Simulation summary

PET-OMAD-S (machine-learned potential) predicts that CsHgIBr2 (P4/mmm) has a volume of 36.4 Å³ per atom.